Relaxed structures from a DFT study of interstitial O near the interface of SiO2 on Si0.75Ge0.25(110) strained to Si

They can include metastable forms and reference structures, such as a clean host or a free molecule. Learned potentials proposed many of the starting structures, and made any amorphous part.

A periodic cell (Ge24H6O74Si128, charge -2), relaxed in r2SCAN:
232
Lattice="10.8886 0 0 0 11.5491 0 -0.1192 0.8476 31.2664" pbc="T T T"
Si 1.404 4.089 0.469
Si 1.41 0.332 0.606
Si 2.78 6.039 0.633
Si 7.888 6.153 0.638
Si 1.397 7.91 0.644
Si 7.852 2.22 0.668
Si 2.653 9.899 0.702
Si 6.564 0.262 0.84
Si 2.792 2.219 0.8
Si 6.61 4.198 0.849
Si 8.006 9.976 0.78
Si 6.618 8.095 0.851
Si 10.841 4.151 2.423
Si 10.82 0.323 2.499
Si 9.431 2.233 2.466
Si 9.426 6.056 2.463
Ge 10.84 7.978 2.566
Si 9.466 9.948 2.607
Si 3.951 6.057 2.684
Si 3.92 9.928 2.69
Si 5.289 0.265 2.779
Si 3.984 2.2 2.79
Ge 5.339 4.148 2.823
Ge 5.315 8.012 2.802
Si 1.181 0.289 4.531
Si 8.11 2.211 4.474
Si 1.23 4.178 4.464
Si 8.147 6.061 4.497
Si 6.732 0.306 4.611
Ge 2.56 2.217 4.649
Si 2.612 6.064 4.59
Si 1.244 7.961 4.602
Ge 2.588 9.921 4.635
Ge 8.127 9.916 4.597
Si 6.804 4.146 4.664
Si 6.764 7.958 4.667
Si 10.81 0.256 6.505
Ge 9.427 2.184 6.482
Ge 10.833 4.163 6.484
Si 4.038 6.055 6.49
Si 9.456 6.099 6.46
Si 10.824 7.99 6.548
Si 5.421 0.27 6.56
Ge 4.036 2.222 6.59
Si 5.431 4.159 6.563
Si 5.393 7.982 6.572
Si 4.042 9.913 6.554
Si 9.471 9.9 6.571
Ge 8.099 6.069 8.424
Ge 1.318 0.277 8.463
Si 6.767 0.275 8.485
Si 2.678 2.23 8.537
Si 8.102 2.2 8.476
Si 1.309 4.115 8.468
Si 6.748 4.111 8.493
Ge 2.692 6.058 8.468
Si 1.312 8.006 8.47
Si 6.724 8.016 8.518
Si 2.714 9.884 8.495
Si 8.123 9.906 8.498
Si 9.481 2.194 10.395
Si -0.018 4.09 10.408
Si 4.067 6.091 10.422
Ge 9.536 6.067 10.393
Si 0.01 8.025 10.434
Si 9.506 9.907 10.409
Si -0.041 11.827 10.44
Ge 5.401 11.82 10.448
Si 4.004 2.206 10.464
Ge 5.408 4.129 10.467
Si 5.422 7.992 10.477
Si 4.028 9.868 10.453
Si 8.142 2.195 12.333
Si 1.328 4.101 12.348
Si 2.691 2.188 12.402
Si 6.787 4.096 12.417
Ge 2.686 6.065 12.353
Ge 8.143 6.053 12.385
Si 1.314 8.021 12.404
Si 6.751 7.993 12.428
Si 2.716 9.901 12.403
Ge 8.17 9.901 12.39
Si 1.351 11.809 12.356
Si 6.783 11.84 12.402
Si 4.077 2.17 14.313
Ge 9.537 2.217 14.268
Si 0.035 4.147 14.301
Si 5.452 4.069 14.35
Ge 4.123 6.063 14.327
Si 9.557 6.056 14.296
Si 5.445 11.826 14.333
Si -0.007 7.978 14.358
Si 5.454 8.029 14.395
Si 4.057 9.918 14.361
Si 9.51 9.866 14.374
Ge 0.039 11.783 14.353
Si 1.482 4.095 16.165
Ge 8.137 6.035 16.198
Si 2.805 2.163 16.276
Ge 8.247 2.185 16.309
Si 6.777 4.082 16.288
Si 2.76 6.03 16.262
Si 2.742 9.915 16.334
Si 8.126 9.904 16.271
Si 1.376 11.843 16.344
Si 6.792 11.819 16.266
Ge 1.331 7.967 16.371
Si 6.758 8 16.373
Si 0.246 4.189 18.11
Si 9.568 5.935 18.071
Si 4.148 2.161 18.229
Si 9.715 2.323 18.241
Si 4.085 5.987 18.193
Si 9.445 9.955 18.201
Si 5.49 11.776 18.228
Si 5.481 4.093 18.268
Si 5.374 7.917 18.344
Si 10.719 7.965 18.289
Si 4.075 9.914 18.297
Si 0.011 11.79 18.299
O 8.605 5.517 19.337
H 3.218 2.145 19.396
O 8.662 2.774 19.419
O 1.143 4.337 19.493
O 3.129 6.056 19.522
O 6.473 11.726 19.54
O 6.424 4.105 19.62
O 3.143 10.071 19.634
O 8.531 10.082 19.561
O 0.956 11.523 19.608
O 6.143 7.683 19.795
Si 8.003 4.151 19.992
Si 2.019 5.328 20.45
Si 7.468 10.874 20.503
Si 0.355 7.893 20.582
Si 1.896 10.58 20.55
O 1.094 6.515 21.048
O 1.13 9.238 21.04
H 9.909 7.91 21.202
Si 6.152 8.19 21.338
O 6.671 9.723 21.311
O 8.338 4.219 21.526
O 8.165 11.903 21.502
O 2.735 4.5 21.607
O 2.361 11.409 21.81
O 4.667 8.2 21.996
O 7.05 7.213 22.279
O 3.328 2.077 22.558
O 5.164 3.941 22.566
Si 3.561 3.656 22.71
O 0.715 1.661 22.917
Si 2.153 1.014 22.974
Si 8.879 4.591 23.009
Si 7.992 0.847 23.065
O 6.911 2.057 23.106
O 9.278 6.19 23.072
O 10.105 3.7 23.42
Si 8.148 7.266 23.498
Si 4.474 8.37 23.606
O 9.394 1.126 23.706
Si 6.277 3.427 23.654
O 8.469 8.861 23.653
O 7.181 11.192 23.782
O 7.497 4.463 23.872
O 3.229 9.307 23.956
Si 10.55 2.278 24.24
O 3.122 4.098 24.206
O 4.135 6.905 24.232
O 5.857 8.982 24.205
Si 7.294 9.733 24.394
O 2.605 11.799 24.355
H 0.407 9.115 24.791
O 0.769 10.002 24.753
Si 2.349 10.309 24.891
O 5.476 3.312 25.071
O 7.792 6.905 25.059
O 0.904 2.428 25.236
Si 3.996 3.803 25.537
O 9.415 2.544 25.622
Si 3.594 6.698 25.75
O 1.98 6.924 25.864
O 7.592 9.903 25.98
O 10.245 7.224 26.13
O 4.03 5.246 26.31
Si 8.756 6.556 26.316
O 2.828 10.077 26.445
O 3.439 2.669 26.529
O 8.968 4.99 26.492
H 6.69 12.265 26.464
O 4.309 7.868 26.605
Si 9.256 3.435 26.89
Si 0.761 7.032 26.92
Si 6.757 10.896 26.965
Si 4.016 9.328 27.239
O 5.282 10.296 27.153
O 7.943 2.896 27.711
O 8.069 7.176 27.653
O 1.388 1.252 27.776
Si 2.623 2.283 27.844
O 0.741 5.772 27.903
O 1.002 8.303 27.895
O 10.384 3.503 28.105
O 7.439 10.873 28.443
O 9.836 12.034 28.548
O 2.095 3.63 28.591
Si 0.676 4.395 28.718
O 9.654 9.434 28.704
O 3.791 8.987 28.825
O 3.684 1.533 28.851
Si 0.517 12.131 28.934
O 7.327 5.085 29.04
Si 7.377 6.68 29.008
Si 0.327 9.184 29.046
Si 7.355 3.483 29.061
O 5.865 7.262 29.104
Si 8.899 10.821 29.074
O 5.822 3.016 29.205
O 1.072 10.617 29.162
Si 4.678 8.082 29.832
Si 4.702 2.135 29.93
O 0.467 4.768 30.307
O 8.259 7.127 30.318
O 0.614 1.347 30.375
O 8.241 3.003 30.358
O 0.422 8.512 30.521
O 3.693 7.046 30.613
O 8.811 10.909 30.691
O 5.439 0.972 30.792
H 3.483 10.785 30.835
O 3.879 3.089 30.948
O 5.392 9.07 30.9
H 5.483 5.079 31.03

A periodic cell (Ge24H6O74Si128), relaxed in r2SCAN:
232
Lattice="10.8886 0 0 0 11.5491 0 -0.1192 0.8476 31.2664" pbc="T T T"
Si 7.999 6.099 0.539
Si 1.493 0.344 0.632
Si 7.954 2.182 0.611
Si 1.528 4.101 0.556
Si 2.88 6.05 0.666
Si 1.475 7.911 0.68
Si 2.727 9.899 0.701
Si 6.668 0.225 0.841
Si 2.926 2.208 0.765
Si 6.707 4.159 0.796
Si 6.724 8.039 0.817
Si 8.095 9.931 0.809
Si 9.5 6.037 2.426
Si 0.012 0.317 2.519
Si 9.505 2.218 2.45
Si 0.032 4.135 2.461
Ge 0.026 7.957 2.592
Si 9.554 9.932 2.63
Si 4.038 6.054 2.706
Si 4.004 9.917 2.682
Si 5.37 0.257 2.77
Si 4.071 2.193 2.779
Ge 5.43 4.14 2.784
Ge 5.407 7.998 2.776
Si 1.249 0.283 4.547
Si 8.165 2.205 4.46
Si 1.29 4.17 4.494
Si 8.207 6.054 4.471
Si 6.79 0.299 4.616
Ge 2.627 2.212 4.634
Si 6.861 4.142 4.649
Si 2.676 6.054 4.602
Si 1.308 7.952 4.625
Ge 2.655 9.911 4.628
Ge 8.188 9.912 4.604
Si 6.826 7.954 4.661
Si 10.851 0.255 6.51
Ge 9.464 2.179 6.479
Ge -0.022 4.159 6.496
Si 5.47 4.154 6.548
Si 4.079 6.051 6.507
Si 9.496 6.098 6.454
Si 5.455 0.267 6.557
Ge 4.073 2.219 6.589
Si -0.026 7.989 6.562
Si 5.432 7.98 6.562
Si 4.078 9.908 6.563
Si 9.511 9.899 6.584
Ge 8.117 6.071 8.415
Ge 1.335 0.277 8.476
Si 6.781 0.274 8.491
Si 2.694 2.23 8.53
Si 8.118 2.198 8.468
Si 1.323 4.115 8.487
Si 6.767 4.111 8.489
Ge 2.708 6.058 8.477
Si 1.328 8.004 8.495
Si 6.74 8.014 8.52
Si 2.729 9.883 8.505
Si 8.137 9.906 8.5
Si 9.469 2.196 10.403
Si -0.029 4.094 10.417
Si 4.06 6.093 10.438
Ge 9.527 6.071 10.401
Si 9.495 9.908 10.424
Ge 5.391 11.823 10.446
Si 10.836 11.828 10.441
Si 3.997 2.211 10.467
Ge 5.404 4.134 10.455
Si 0 8.027 10.453
Si 5.415 7.995 10.473
Si 4.019 9.871 10.478
Si 8.111 2.201 12.337
Si 2.656 2.195 12.394
Si 1.296 4.111 12.363
Si 6.757 4.104 12.417
Ge 2.655 6.071 12.364
Ge 8.114 6.063 12.389
Si 1.288 8.028 12.438
Si 6.719 7.999 12.434
Si 2.686 9.909 12.431
Ge 8.137 9.905 12.396
Si 1.32 11.813 12.363
Si 6.75 11.843 12.411
Si 4.019 2.179 14.309
Ge 9.499 2.23 14.272
Si 5.389 4.08 14.329
Si -0.01 4.163 14.315
Si 9.504 6.067 14.324
Si 5.386 11.834 14.33
Ge 4.058 6.076 14.356
Si 5.392 8.038 14.386
Si 10.825 7.991 14.394
Si 3.997 9.924 14.411
Si 9.455 9.878 14.393
Ge -0.011 11.787 14.353
Si 1.415 4.116 16.193
Ge 8.021 6.052 16.191
Si 2.726 2.174 16.261
Ge 8.189 2.207 16.298
Si 6.69 4.083 16.269
Si 2.7 6.046 16.314
Si 8.028 9.915 16.267
Si 1.319 11.847 16.341
Si 6.729 11.855 16.255
Ge 1.276 7.989 16.443
Si 6.645 8.022 16.379
Si 2.705 9.942 16.434
Si 0.16 4.183 18.128
Si 9.409 5.848 18.091
Si 4.048 2.182 18.204
Si 9.633 2.314 18.24
Si 5.371 4.105 18.224
Si 10.394 7.959 18.164
Si 9.309 10.038 18.222
Si 5.463 11.856 18.226
Si 4.005 6.017 18.257
Si -0.049 11.802 18.276
Si 5.304 7.956 18.389
Si 4.052 10.004 18.42
H 3.132 2.162 19.385
O 8.521 5.432 19.404
O 8.603 2.714 19.455
O 6.486 11.9 19.514
O 6.31 4.028 19.569
O 0.987 4.379 19.551
O 3.051 6.006 19.6
O 8.482 10.175 19.631
O 0.846 11.495 19.617
O 6.237 7.704 19.725
H 10.453 7.835 19.847
O 3.198 10.345 19.798
Si 7.864 4.061 20
Si 1.919 5.304 20.507
Si 7.356 10.961 20.511
Si 1.811 10.63 20.588
O 1.237 9.153 20.926
O 1.066 6.49 21.204
O 6.434 9.835 21.193
Si 0.316 7.895 21.256
Si 6.311 8.213 21.275
O 8.016 4.061 21.564
O 8.019 11.896 21.633
O 2.541 4.418 21.677
O 7.509 7.476 22.032
O 4.882 7.943 22.014
O 1.889 11.431 21.965
O 10.209 8.152 22.441
O 4.95 3.922 22.638
O 3.071 2.045 22.659
Si 3.364 3.628 22.804
O 9.295 5.981 22.872
Si 8.631 4.551 22.977
O 6.68 2.051 23.134
Si 7.639 0.769 23.16
Si 2.053 0.917 23.206
Si 8.74 7.561 23.186
O 9.786 3.494 23.383
Si 4.575 8.194 23.587
O 8.441 9.187 23.599
O 0.668 1.596 23.684
Si 6.087 3.427 23.702
O 3.309 9.18 23.814
O 7.311 4.453 23.938
O 6.783 11.178 23.884
O 9.01 1.045 23.963
H 0.379 9.429 24.056
Si 10.144 2.166 24.219
O 2.928 4.038 24.318
O 4.187 6.764 24.259
O 5.883 8.801 24.296
O 2.674 11.634 24.44
Si 7.208 9.718 24.452
O 8.354 7.103 24.8
O 0.873 9.7 24.835
Si 2.44 10.078 24.862
O 5.316 3.223 25.12
Si 3.88 3.776 25.619
O 10.148 2.542 25.8
Si 3.727 6.667 25.812
O 2.147 6.99 25.94
O 7.575 9.939 26.018
O 9.106 4.932 26.227
Si 8.956 6.558 26.175
O 10.457 7.139 26.308
O 4.049 5.191 26.39
O 2.913 9.874 26.399
H 6.734 0.754 26.593
O 3.2 2.672 26.561
O 4.541 7.81 26.607
Si 9.492 3.521 26.909
Si 0.977 7.074 27.044
Si 6.773 10.911 27.038
O 5.282 10.347 27.199
Si 4.131 9.243 27.251
O 8.089 7.035 27.479
O 8.171 2.867 27.6
O 1.356 1.295 27.846
Si 2.639 2.254 28
O 1.136 5.814 28.027
O 1.149 8.352 28.005
O 10.512 3.72 28.158
O 7.467 10.825 28.505
O 9.842 12.027 28.578
O 9.72 9.416 28.704
O 2.18 3.572 28.825
O 3.874 8.886 28.817
O 3.765 1.466 28.862
Si 0.847 4.489 28.864
O 7.387 4.988 28.909
Si 7.452 6.59 28.889
Si 7.479 3.392 28.963
Si 0.505 12.14 29.017
O 5.962 2.846 29.064
O 5.949 7.181 29.061
Si 0.384 9.199 29.116
Si 8.94 10.78 29.107
O 1.1 10.649 29.239
Si 4.786 8.007 29.828
Si 4.839 2.063 29.91
O 8.348 7.027 30.199
O 8.334 2.947 30.287
O 0.61 1.373 30.437
O 0.532 4.849 30.416
O 0.442 8.53 30.589
O 3.81 6.999 30.651
O 8.905 10.862 30.721
O 5.563 0.904 30.776
H 3.56 10.76 30.834
O 4.044 3.041 30.929
O 5.517 9.027 30.851
H 5.591 5.031 30.967

A periodic cell (Ge24H6O74Si128, charge -2), relaxed in r2SCAN:
232
Lattice="10.8886 0 0 0 11.5491 0 -0.1192 0.8476 31.2664" pbc="T T T"
Si 1.498 0.338 0.631
Si 7.961 2.174 0.62
Si 1.519 4.084 0.557
Si 7.996 6.095 0.56
Si 2.873 6.036 0.657
Si 1.471 7.901 0.651
Si 2.728 9.89 0.69
Si 6.666 0.221 0.841
Si 2.931 2.202 0.768
Si 6.709 4.15 0.802
Si 6.715 8.037 0.81
Si 8.093 9.928 0.799
Si 9.5 6.032 2.433
Si 0.014 0.31 2.515
Si 9.507 2.211 2.455
Si 0.032 4.13 2.464
Ge 0.029 7.952 2.566
Si 9.551 9.926 2.619
Si 4.032 6.048 2.698
Si 4.001 9.912 2.675
Si 5.37 0.252 2.768
Si 4.071 2.188 2.781
Ge 5.427 4.135 2.783
Ge 5.404 7.993 2.771
Si 1.249 0.277 4.545
Si 8.169 2.201 4.462
Si 1.291 4.166 4.496
Si 8.209 6.05 4.474
Si 6.793 0.295 4.611
Ge 2.627 2.207 4.635
Si 6.862 4.137 4.645
Si 2.679 6.051 4.597
Si 1.308 7.948 4.598
Ge 2.658 9.907 4.622
Ge 8.191 9.907 4.598
Si 6.826 7.949 4.657
Si 10.856 0.251 6.509
Ge 9.468 2.176 6.482
Ge -0.017 4.158 6.499
Si 5.474 4.15 6.543
Si 4.082 6.048 6.503
Si 9.496 6.095 6.455
Si -0.021 7.986 6.528
Si 5.461 0.265 6.553
Ge 4.076 2.215 6.589
Si 5.438 7.976 6.562
Si 4.084 9.905 6.557
Si 9.513 9.895 6.578
Ge 8.123 6.068 8.421
Si 1.334 8.003 8.449
Ge 1.34 0.273 8.476
Si 6.786 0.274 8.488
Si 2.697 2.228 8.53
Si 8.124 2.197 8.471
Si 1.329 4.115 8.489
Si 6.77 4.108 8.485
Ge 2.716 6.058 8.474
Si 6.744 8.011 8.521
Si 2.738 9.88 8.496
Si 8.142 9.905 8.497
Si 9.481 2.195 10.405
Si -0.019 4.096 10.421
Si 4.064 6.092 10.441
Ge 9.533 6.07 10.407
Si 0.014 8.025 10.392
Si 9.502 9.903 10.418
Ge 5.399 11.826 10.444
Si 10.844 11.824 10.444
Si 3.999 2.211 10.468
Ge 5.41 4.132 10.45
Si 5.423 7.993 10.478
Si 4.028 9.872 10.472
Si 8.13 2.202 12.342
Si 2.659 2.195 12.398
Si 1.301 4.112 12.374
Si 6.772 4.103 12.405
Ge 2.661 6.077 12.367
Ge 8.13 6.059 12.406
Si 1.289 8.032 12.356
Si 6.733 7.999 12.438
Si 2.694 9.908 12.42
Ge 8.149 9.909 12.398
Si 1.324 11.81 12.371
Si 6.766 11.846 12.404
Si 4.041 2.181 14.3
Ge 9.504 2.229 14.295
Si 5.404 4.087 14.312
Si -0.003 4.169 14.335
Si 9.52 6.086 14.339
Si -0.029 8 14.29
Si 5.403 11.833 14.322
Ge 4.075 6.079 14.362
Si 5.408 8.043 14.393
Si 4.011 9.93 14.401
Si 9.463 9.865 14.395
Ge -0.003 11.782 14.367
Si 1.455 4.128 16.195
Si 6.717 4.119 16.237
Si 2.753 2.178 16.255
Ge 8.166 2.203 16.316
Si 2.687 6.096 16.294
Ge 8.081 6.073 16.253
Ge 1.219 8.001 16.321
Si 8.073 9.901 16.31
Si 6.73 11.815 16.26
Si 6.668 8.02 16.384
Si 2.699 9.905 16.398
Si 1.349 11.845 16.35
Si 0.163 4.252 18.105
Si 9.554 6.042 18.108
Si 4.09 2.193 18.2
Si 9.67 2.351 18.22
Si 5.383 4.146 18.181
Si 9.445 9.894 18.206
Si 5.433 11.808 18.232
Si 3.969 6.032 18.269
Si 10.817 11.791 18.26
Si 5.316 7.939 18.403
Si -0.043 7.989 18.353
Si 3.989 9.948 18.442
H 3.149 2.201 19.362
O 8.651 2.789 19.442
O 8.645 5.523 19.403
O 6.383 4.144 19.484
O 6.519 11.846 19.474
O 0.962 4.439 19.554
O 3.066 6 19.645
O 8.553 10.133 19.594
O 0.817 11.522 19.621
O 6.267 7.672 19.734
O 3.062 10.178 19.796
Si 7.933 4.168 19.939
Si 7.425 10.917 20.448
Si 1.851 5.396 20.527
H 9.808 7.802 20.561
Si 1.696 10.573 20.599
O 0.978 9.235 21.114
O 6.497 9.816 21.171
O 1.034 6.573 21.251
Si 6.389 8.196 21.275
Si 0.105 7.9 21.418
O 7.991 4.144 21.519
O 8.051 11.873 21.59
O 2.45 4.461 21.7
O 1.934 11.466 21.916
O 4.961 7.934 22.031
O 7.588 7.5 22.073
O 4.89 3.945 22.606
O 3.022 2.08 22.71
Si 3.296 3.67 22.792
O 10.391 8.075 22.917
O 6.638 2.052 23.003
Si 8.594 4.555 22.952
O 9.268 5.974 22.972
Si 7.605 0.771 23.084
Si 2.02 0.904 23.182
O 9.741 3.473 23.34
Si 8.792 7.586 23.289
Si 6.044 3.406 23.622
Si 4.597 8.2 23.579
O 8.412 9.226 23.618
O 0.615 1.557 23.664
O 3.312 9.162 23.78
O 6.726 11.208 23.834
O 7.269 4.415 23.909
O 8.932 1.06 23.959
H 0.42 9.129 24.102
Si 10.099 2.153 24.179
O 2.908 4.086 24.328
O 4.219 6.768 24.264
O 5.855 8.84 24.353
Si 7.177 9.771 24.439
O 2.623 11.612 24.429
O 0.871 9.643 24.799
Si 2.422 10.044 24.822
O 8.327 7.157 24.882
O 5.289 3.161 25.052
Si 3.889 3.766 25.585
O 10.124 2.544 25.768
Si 3.769 6.645 25.81
O 2.185 6.946 25.966
O 7.551 10.04 26.004
O 9.032 4.916 26.229
Si 8.955 6.545 26.204
O 10.485 7.045 26.325
O 4.115 5.167 26.377
O 2.942 9.849 26.361
H 6.613 0.806 26.632
O 3.206 2.678 26.55
O 4.57 7.781 26.63
Si 9.484 3.516 26.883
Si 6.734 10.959 27.046
Si 1.007 7.058 27.053
Si 4.132 9.219 27.242
O 5.28 10.325 27.267
O 8.13 7.042 27.53
O 8.194 2.844 27.622
O 1.367 1.3 27.841
Si 2.651 2.261 27.986
O 1.133 8.383 27.957
O 10.536 3.757 28.105
O 1.187 5.857 28.112
O 7.469 10.89 28.499
O 9.854 12.049 28.577
O 9.712 9.441 28.69
O 2.187 3.571 28.821
O 3.852 8.846 28.811
O 3.777 1.475 28.851
Si 0.858 4.493 28.864
O 7.412 4.979 28.926
Si 7.467 6.581 28.916
Si 7.499 3.382 28.974
Si 0.517 12.149 29.011
O 5.978 2.848 29.077
O 5.958 7.16 29.078
Si 0.379 9.21 29.087
Si 8.939 10.808 29.095
O 1.102 10.655 29.229
Si 4.78 7.988 29.821
Si 4.844 2.065 29.908
O 8.358 7.02 30.227
O 8.351 2.935 30.299
O 0.624 1.378 30.432
O 0.514 4.801 30.424
O 0.448 8.524 30.552
O 3.815 6.974 30.651
O 8.904 10.872 30.712
O 5.56 0.903 30.775
O 5.508 9.017 30.842
H 3.557 10.76 30.82
O 4.045 3.041 30.926
H 5.603 5.023 30.964

A periodic cell (Ge24H6O74Si128, charge +1, net moment 1 μB), relaxed in r2SCAN:
232
Lattice="10.8886 0 0 0 11.5491 0 -0.1192 0.8476 31.2664" pbc="T T T"
Si 1.523 4.098 0.543
Si 8.002 6.097 0.529
Si 1.491 0.342 0.616
Si 7.957 2.176 0.599
Si 2.883 6.043 0.658
Si 1.472 7.909 0.671
Si 2.73 9.894 0.689
Si 6.662 0.224 0.833
Si 2.93 2.204 0.751
Si 6.706 4.159 0.786
Si 6.721 8.041 0.809
Si 8.098 9.93 0.798
Si 9.502 2.219 2.442
Si 9.497 6.038 2.421
Si 0.016 0.312 2.51
Si 0.035 4.13 2.452
Ge 0.029 7.952 2.587
Si 9.55 9.934 2.623
Si 4.036 6.056 2.701
Si 3.997 9.918 2.675
Si 5.37 0.251 2.766
Si 4.065 2.196 2.772
Ge 5.436 4.133 2.776
Ge 5.412 7.993 2.774
Si 8.166 2.2 4.45
Si 1.246 0.285 4.539
Si 1.286 4.173 4.486
Si 8.21 6.05 4.464
Si 6.785 0.301 4.612
Ge 2.63 2.206 4.632
Si 6.858 4.145 4.649
Si 2.679 6.049 4.597
Si 1.303 7.954 4.621
Ge 2.659 9.903 4.628
Ge 8.191 9.907 4.599
Si 6.822 7.957 4.663
Si 10.854 0.248 6.506
Ge 9.46 2.182 6.474
Ge -0.02 4.152 6.492
Si 5.47 4.15 6.548
Si 4.073 6.054 6.509
Si 9.492 6.101 6.452
Si 5.456 0.263 6.557
Ge 4.07 2.221 6.589
Si -0.024 7.982 6.561
Si 5.433 7.975 6.566
Si 4.074 9.91 6.566
Si 9.507 9.901 6.583
Ge 8.121 6.066 8.416
Ge 1.328 0.281 8.478
Si 6.777 0.276 8.492
Si 2.694 2.226 8.531
Si 8.12 2.193 8.469
Si 1.318 4.119 8.488
Si 6.764 4.114 8.491
Ge 2.707 6.054 8.479
Si 1.322 8.007 8.5
Si 6.737 8.016 8.523
Si 2.727 9.88 8.507
Si 8.139 9.902 8.502
Si 9.466 2.198 10.406
Si -0.03 4.091 10.42
Si 4.056 6.096 10.442
Ge 9.523 6.073 10.408
Si 9.491 9.91 10.43
Ge 5.391 11.82 10.45
Si 10.836 11.825 10.446
Si 3.993 2.213 10.471
Ge 5.404 4.13 10.459
Si -0.001 8.024 10.46
Si 5.414 7.991 10.477
Si 4.014 9.874 10.483
Si 8.11 2.2 12.341
Si 2.654 2.193 12.398
Si 1.293 4.113 12.368
Si 6.754 4.106 12.423
Ge 2.655 6.069 12.37
Ge 8.113 6.061 12.396
Si 1.285 8.028 12.445
Si 6.715 8.001 12.439
Si 2.684 9.907 12.438
Ge 8.135 9.904 12.403
Si 1.316 11.815 12.37
Si 6.746 11.846 12.416
Si 4.014 2.18 14.313
Ge 9.495 2.232 14.278
Si 5.386 4.077 14.336
Si -0.013 4.162 14.32
Si 9.501 6.069 14.331
Si 5.382 11.834 14.335
Ge 4.055 6.076 14.363
Si 5.389 8.037 14.392
Si 10.826 7.989 14.402
Si 3.994 9.925 14.418
Si 9.452 9.878 14.399
Ge -0.014 11.787 14.361
Si 1.412 4.115 16.198
Ge 8.017 6.05 16.196
Si 2.723 2.174 16.266
Ge 8.187 2.207 16.305
Si 6.685 4.083 16.276
Si 2.696 6.044 16.318
Si 8.022 9.916 16.269
Si 1.316 11.847 16.348
Si 6.727 11.858 16.256
Ge 1.274 7.989 16.448
Si 6.642 8.022 16.382
Si 2.702 9.942 16.438
Si 0.157 4.182 18.135
Si 9.405 5.847 18.096
Si 4.044 2.181 18.21
Si 5.365 4.104 18.234
Si 10.393 7.958 18.173
Si 9.302 10.035 18.224
Si 5.462 11.858 18.228
Si 9.633 2.311 18.251
Si 4.001 6.019 18.263
Si -0.054 11.794 18.285
Si 5.301 7.956 18.393
Si 4.053 10.005 18.422
H 3.121 2.156 19.385
O 8.513 5.431 19.403
O 8.595 2.714 19.455
O 6.487 11.901 19.512
O 6.305 4.026 19.575
O 0.987 4.379 19.554
O 3.039 6.016 19.598
O 8.474 10.171 19.629
O 0.839 11.468 19.62
O 6.233 7.705 19.725
H 10.527 7.846 19.818
O 3.203 10.352 19.797
Si 7.859 4.061 20.006
Si 1.921 5.301 20.513
Si 7.353 10.96 20.513
Si 1.82 10.628 20.598
O 1.273 9.144 20.954
O 1.064 6.478 21.222
O 6.428 9.837 21.193
Si 0.34 7.894 21.272
Si 6.301 8.215 21.278
O 8.019 4.063 21.567
O 8.02 11.896 21.63
O 2.557 4.41 21.67
O 7.496 7.474 22.035
O 4.87 7.948 22.01
O 1.897 11.443 21.963
O 10.19 8.162 22.41
O 4.964 3.929 22.64
O 3.092 2.045 22.666
Si 3.379 3.63 22.805
O 9.298 5.988 22.87
Si 8.638 4.556 22.979
O 6.692 2.057 23.136
Si 7.648 0.773 23.159
Si 2.065 0.924 23.208
Si 8.733 7.562 23.18
O 9.796 3.502 23.382
Si 4.568 8.199 23.585
O 8.44 9.187 23.599
O 0.682 1.608 23.682
Si 6.098 3.431 23.706
O 3.298 9.177 23.817
O 7.321 4.456 23.944
O 6.792 11.185 23.888
O 9.025 1.046 23.952
H 0.351 9.491 24.069
Si 10.154 2.171 24.212
O 2.937 4.044 24.316
O 4.192 6.766 24.259
O 5.876 8.813 24.289
Si 7.206 9.72 24.45
O 2.675 11.634 24.442
O 8.35 7.104 24.797
O 0.866 9.702 24.852
Si 2.434 10.08 24.865
O 5.324 3.226 25.123
Si 3.887 3.781 25.617
O 10.154 2.541 25.796
Si 3.732 6.669 25.81
O 2.151 6.992 25.937
O 7.567 9.935 26.02
O 9.107 4.932 26.225
Si 8.956 6.557 26.168
O 10.457 7.137 26.306
O 4.054 5.195 26.392
O 2.907 9.874 26.402
H 6.733 0.755 26.593
O 3.203 2.678 26.56
O 4.544 7.812 26.609
Si 9.495 3.52 26.899
Si 0.979 7.07 27.037
Si 6.768 10.912 27.035
Si 4.128 9.246 27.247
O 5.276 10.354 27.207
O 8.09 7.033 27.475
O 8.173 2.867 27.593
O 1.361 1.288 27.839
Si 2.64 2.252 27.993
O 1.143 5.807 28.019
O 1.148 8.344 28.006
O 10.51 3.715 28.155
O 7.463 10.825 28.505
O 9.842 12.022 28.567
O 9.716 9.411 28.708
O 2.177 3.561 28.832
O 3.87 8.885 28.817
O 3.764 1.464 28.859
Si 0.847 4.484 28.853
O 7.394 4.988 28.922
Si 7.454 6.589 28.881
Si 7.484 3.391 28.954
Si 0.505 12.134 29.004
O 5.969 2.844 29.065
O 5.95 7.176 29.062
Si 0.382 9.193 29.11
Si 8.937 10.779 29.097
O 1.097 10.643 29.243
Si 4.784 8.003 29.817
Si 4.842 2.059 29.899
O 8.347 7.035 30.196
O 8.339 2.943 30.282
O 0.607 1.367 30.429
O 0.529 4.847 30.409
O 3.81 6.995 30.648
O 0.441 8.522 30.587
O 8.905 10.871 30.715
O 5.559 0.898 30.772
H 3.568 10.762 30.827
O 4.053 3.039 30.928
O 5.511 9.02 30.852
H 5.585 5.023 30.962
